Computed values

Calculations on dissociative electron attachment to gas-phase MoCl(OH) yielding Cl⁻ and Mo(OH) with CCSD(T)//ωB97X-D3(BJ) (remark: not checked against measurements) yield a thermochemical threshold energy at 0 K of 0.71 eV.

Calculations on the reaction N-H* + Hf(NMe2)4 → N-Hf(NMe2)3* + HNMe2 (Hf(NMe2)4 = tetrakis(dimethylamido)hafnium) at a full inhibitor layer of butylamine (bound by BuNH2 → C4H11N*; 1.7 per nm²), less one molecule per cell, on a-Si3N4 surface bearing 4.3 NH2 groups and 4.3 NH groups per nm² (surface cell area 1.16 nm²) with optB88-vdW//r2SCAN+rVV10 (remark: not checked against measurements; its edge-sharing tetrahedra may be unusually reactive; one patch of a glass that a learned potential made; the slab has a lower form) yield a transition-state energy (relative to the separated reactants) of -1.25 eV, an activation barrier (from the adsorbed state) of 0.39 eV, a shift of the transition-state energy by the inhibitor (inhibited less uninhibited surface, each at its best site) of -0.31 eV, a reaction energy (from the separated reactants to the adsorbed products) of -1.31 eV and a reaction energy (from the separated reactants to the separated products) of -1.44 eV.

With rev-vdW-DF2, we obtain for the dissociation of adsorbed CH3N into adsorbed CH2N and H on the Al/Ir-terminated IrAl(110) surface a C-H distance in the transition state (breaking bond) of 1.40 Å, a magnitude of the transition state's imaginary frequency (rigid slab) of 564 cm-1, a net Bader charge on the adsorbate in the transition state of -1.07 e and a zero-point correction to the forward barrier of -0.14 eV.

Calculations on a freestanding (001)-oriented nonpolar Pbcn Hf0.5Zr0.5O2 thin film with a thickness of 2 cation layers (hkl relative to a 5.0 Å × 5.7 Å × 5.2 Å cell, alternating Hf and Zr cation planes, unpassivated) with LDA on r2SCAN+rVV10 geometries (remark: not checked against measurements; the film left that phase as it relaxed, and what it became depends on the search) yield an excess energy per surface area (mean of both faces, relative to the crystal) of 1.481 J/m², an energy relative to the bulk monoclinic (P21/c) phase of 1497.1 meV per cation and a magnitude of the difference between its faces' vacuum levels of 0.00 eV.

Calculations on B2 LiTl with PBEsol + Boltzmann transport with electron-phonon scattering (remark: the same calculation in r2SCAN missed its lab check; the phonons aren't converged) yield a phonon-limited resistivity at 295 K of 10.4 μΩ cm and an electron mean free path at 295 K, as ρλ over the phonon-limited resistivity of 8.20 nm.

Calculations on Al on Zn's site near the interface of amorphous HfO2 on amorphous InGaZn4O7 (6.8 Å into the amorphous InGaZn4O7 from interface 1) with r2SCAN meta-GGA (remark: one site in one model; shallow levels aren't counted) yield a stable charge across the gap of amorphous InGaZn4O7 of 1 e.

With r2SCAN meta-GGA, we obtain for a suspended (10-10)-oriented film, 1.19 nm in thickness, of Os in P63/mmc (10 atomic layers thick, outermost Os layer on each side 0.79 Å from the subsurface layer before relaxation) (remark: magnetic here, unlike the bulk, perhaps spuriously) a relaxed interlayer spacing (layers 1 and 2 from the top) of 0.658 Å, a relaxed interlayer spacing (layers 2 and 3 from the top) of 1.587 Å and a relaxed interlayer spacing (layers 3 and 4 from the top) of 0.773 Å.

Calculations on the ligand transfer O* + PCl3 → O-PCl2* + Cl*, which hands Cl to a top Hf atom (originally bonded to 6 O) on bare m-HfO2(-111) surface (1.31 nm² supercell) with transition-state theory on rev-vdW-DF2//r2SCAN+rVV10 (remark: not checked against measurements; the ligand ends on another atom) yield a log10 of the rate constant of crossing the barrier in s⁻¹ (from the adsorbed state, 150 °C) of 12.0.

Calculations on one added water molecule (whole or as two hydroxyls) in amorphous In-Ga-Zn oxide (In:Ga:Zn = 1:4:1) (at a site beside a void where it rests at charge 0 as a whole molecule, with O bonded to In at 2.24 Å, Fermi level at the conduction band minimum, against water vapour) with DD-PBE0 (remark: a learned potential made the glass; not checked against measurements, and a related check on crystals missed; without dispersion; one site in one model) yield a formation energy (charge 0) of -0.29 eV.

With PBE0-D3(BJ)//ωB97X-D3(BJ), we obtain for the gas-phase dissociative electron attachment e⁻ + AlCl(NCO) → AlCl⁻ + NCO (remark: not checked against measurements) a thermochemical threshold energy at 0 K of 2.98 eV.

Calculations on a Sn atom occupying an Al lattice site in w-AlN (net spin moment: 1 μB for charge 0, 0 μB for charge -1) with DD-r2SCAN (remark: one charge is never the lowest (negative U)) yield a transition level above valence band (0/-1) of 4.93 eV and a transition level below conduction band (0/-1) of 1.72 eV.

Calculations on the Σ31 (651)[-111] symmetric tilt grain boundary in bcc Mo with RPBE (remark: not checked against measurements) yield a work of separation of 3.93 J/m².